DFT results

Within rev-vdW-DF2 on r2SCAN+rVV10 geometries, Mn on free-standing pristine graphene under +6% biaxial strain (tensile) (remark: the same calculation in r2SCAN+rVV10 missed its lab check) is found to have an E_ads at the most favorable site, referenced to the isolated atom, positive for binding of 0.59 eV and an energy at the top of the pass-through barrier, relative to the atom far from the sheet of 1.90 eV.
Within LDA on PBEsol geometries, disorder due to antisite defects in Al3Pd2 in P-3m1 (S_LRO = 0.75, versus 1 for the ordered crystal and 0 for random site occupancy) is found to have a density of states at the Fermi level of 0.28 states/(eV atom) and an energy per atom relative to the perfect crystal of 0.140 eV/atom.
CH3CH(CH3)NC(CH3)NC(CH3)2O(ads) → CH3CH(CH3)NC(CH3)NC(CH3)CH3(ads) + O(ads) on the Cu(111) surface was studied in harmonic transition-state theory on optB88-vdW//rev-vdW-DF2 (remark: the same calculation in rev-vdW-DF2 missed its lab check on barriers), where its 200 °C forward rate constant, log10(k/s⁻¹) equals 4.0, its 300 °C forward rate constant, log10(k/s⁻¹) equals 5.7, its 400 °C forward rate constant, log10(k/s⁻¹) equals 7.0 and its base-10 logarithm of the per-site reverse rate constant in s⁻¹ at 300 °C and unit coverages equals 13.1.
Within rev-vdW-DF2//r2SCAN+rVV10, the reaction GeCl2(g) + H* → GeHCl2* (insertion in a surface bond) at a surface Ge atom next to Ge on 2×1-reconstructed silicon (001) surface passivated with hydrogen (periodic cell with a 2.36 nm² cross section) (remark: not checked against measurements) is found to have an activation energy from the adsorbed state of 1.15 eV, a transition-state energy relative to the separated reactants of 0.53 eV, an activation energy of the backward reaction of 1.41 eV and a maximum cumulative rise in energy from any state to a later one on the reaction profile, net of any dips of 1.15 eV.
The recoil ejection of F from the surface of (110)-oriented tungsten with 7.1 × 10¹⁴ fluorine atoms/cm² added to its bare surface (outermost surface F, 2-fold coordinated to W, one run after a 5.525 eV kick straight out along the normal, lateral cell area 0.85 nm², 0 K) was studied in r2SCAN molecular dynamics, where its peak restoring force on F equals 2.94 eV/Å, its displacement of F along the outward surface normal at the maximum restoring force equals 0.62 Å, its exit angle relative to the surface normal as the fluorine breaks free equals 4 degrees, its parallel kinetic energy E∥ of F on clearing the surface equals 0.01 eV, its total kinetic energy of the slab atoms at the moment the F comes clear equals 0.13 eV and its Δr_max of the slab atoms as the ejected F comes clear equals 0.09 Å.
Within HSE06, Cl at the N position in 2H-aluminum nitride (charge +1, spin 1/2, about Cs symmetry, nucleus: N with 4 Al at 1.85 to 1.90 Å, 3.21 Å from the atom with the most spin) is found to have a ¹⁴N isotropic hyperfine coupling constant of 30.8 MHz, a nitrogen-14 anisotropic hyperfine parameter (A∥ − a)/2 of 2.33 MHz, a ¹⁴N nuclear quadrupole coupling constant of -0.25 MHz, an EFG asymmetry (Vxx − Vyy)/Vzz of 0.59, a N↑ − N↓ in the atom's Voronoi cell of 0.062 electrons and a spin-up minus spin-down s occupation in the atom's PAW sphere of 0.010 electrons.
A gain peak (mostly the rock of CH3 bonded to N; the higher in wavenumber of 2 such) in the infrared difference spectrum (after less before, reacting groups only, field normal to the surface, 20 cm-1 line width) of the step SiMe3(NMe2) → SiMe3* + NMe2* on bare Si(100), with buckled dimers (p(2×2)) (1.2 nm² cell) was studied in r2SCAN+rVV10 (remark: not checked against measurements; this method's intensities are noisy on Si and Ge, and weak ones by twofold or more; the product may have lower forms), where its ΔIIR gained per cell (equal-height single line) equals 9.2 km/mol.
Ta(CH3)3Cl2(ads) → Ta(CH3)2Cl2(ads) + CH3(ads) on Al3Ta(110) with Al termination was studied in r2SCAN+rVV10//rev-vdW-DF2 (remark: the same calculation in rev-vdW-DF2 missed its lab check; DFT didn't follow the whole path), where its transition-state energy referenced to the vapour-phase reactant equals -0.17 eV.